DD-r2SCAN run on hexagonal La2O3 (P-3m1), Hf on La's site next to a vacancy of O, in its lowest form at each charge (remark: not checked against measurements) finished: ΔV_rel (q = +1, E_F = E_V) = -3.3 Å3, relaxation volume ΔV_rel of the +1 charge state, Fermi energy at the conduction band edge = -2.9 Å3, formation energy shift per percent of tensile biaxial (001) strain, q = +1, at E_F = E_V = 99 meV/%, rate of change of the formation energy with uniaxial-stress tensile strain along [100], q = +1, Fermi energy at the valence band edge, lowest value over orientations = -7 meV/%, strain coefficient of the formation energy (tension positive) for uniaxial loading along [100] with free lateral relaxation, most positive over orientations, charge +1, Fermi level at E_V = 58 meV/%
r²SCAN run on sapphire (Al2O3), complex of aluminum-site hafnium and aluminum-site silicon, lowest-energy configuration for each charge state (remark: not checked against measurements) finished: ΔV_rel (q = -2, E_F = E_V) = 26.3 Å3, relaxation volume ΔV_rel of the -2 charge state, Fermi energy at the conduction band edge = 10.4 Å3, formation energy shift per percent of tensile biaxial (001) strain, q = -2, at E_F = E_V = -1059 meV/%, strain derivative of the defect formation energy under uniaxial tension along [100], charge state -2, Fermi level at the VBM = -373 meV/%
DD-r2SCAN run on rutile GeO2, tantalum at an interstitial site, in the lowest-lying minimum on its diffusion path (remark: a rival form or path lies close; not checked against measurements) finished: ΔV_rel (q = +3, E_F = E_V) = 31.3 Å3, relaxation volume ΔV_rel of the +3 charge state, Fermi energy at the conduction band edge = 56.4 Å3
HSEsol run on zircon-type HfSiO4, complex of hafnium-site lanthanum and silicon-site phosphorus, lowest-energy configuration for each charge state (remark: not checked against measurements) finished: ΔV_rel (q = +1, E_F = E_V) = 14.0 Å3, relaxation volume ΔV_rel of the +1 charge state, Fermi energy at the conduction band edge = 17.6 Å3
HSE run on ZrHfO4 (No. 7), complex of hafnium-site lanthanum and hafnium-site yttrium, ordered alloy, lowest-energy configuration for each charge state (remark: the pair may not be bound; not checked against measurements) finished: ΔV_rel (q = -2, E_F = E_V) = 22.6 Å3, relaxation volume ΔV_rel of the -2 charge state, Fermi energy at the conduction band edge = 19.1 Å3, formation energy shift per percent of tensile biaxial (001) strain, q = -2, at E_F = E_V = -379 meV/%, strain derivative of the defect formation energy under uniaxial tension along [100], charge state -2, Fermi level at the VBM = -63 meV/%
r²SCAN run on ZnSe, complex of selenium-site nitrogen and a selenium monovacancy, lowest-energy configuration for each charge state (remark: not checked against measurements) finished: ΔV_rel (q = +1, E_F = E_V) = -9.1 Å3, relaxation volume ΔV_rel of the +1 charge state, Fermi energy at the conduction band edge = 1.4 Å3, min. slope of formation energy vs. (001) biaxial tensile strain across orientational variants of the defect, q = +1, E_F = VBM = 6 meV/%, upper bound over defect orientations of the formation energy change per unit tensile biaxial strain in the (001) plane, charge +1, Fermi level at VBM = 43 meV/%, rate of change of the formation energy with uniaxial-stress tensile strain along [110], q = +1, Fermi energy at the valence band edge, lowest value over orientations = -12 meV/%, strain coefficient of the formation energy (tension positive) for uniaxial loading along [110] with free lateral relaxation, most positive over orientations, charge +1, Fermi level at E_V = 23 meV/%
r²SCAN run on AlN, complex of aluminum-site germanium and aluminum-site lithium, lowest-energy configuration for each charge state (remark: the spin is unsure; not checked against measurements) finished: ΔV_rel (q = +1, E_F = E_V) = 4.4 Å3, relaxation volume ΔV_rel of the +1 charge state, Fermi energy at the conduction band edge = 11.2 Å3, formation energy shift per percent of tensile biaxial (001) strain, q = +1, at E_F = E_V = -11 meV/%, rate of change of the formation energy with uniaxial-stress tensile strain along [100], q = +1, Fermi energy at the valence band edge, lowest value over orientations = -23 meV/%, strain coefficient of the formation energy (tension positive) for uniaxial loading along [100] with free lateral relaxation, most positive over orientations, charge +1, Fermi level at E_V = 24 meV/%
HSE run on GaAs, complex of gallium-site beryllium and gallium-site silicon, lowest-energy configuration for each charge state finished: relaxation volume of the defect with charge 0 = -16.9 Å3, minimum dE_f/dε over defect orientations for biaxial tensile strain in the (001) plane, charge state 0 = 87 meV/%, (dE_f/dε_∥)_max over orientations, (001) biaxial strain, tension positive, q = 0 = 89 meV/%, dE_f/dε (uniaxial stress ∥ [110], tensile ε > 0, q = 0) = 43 meV/%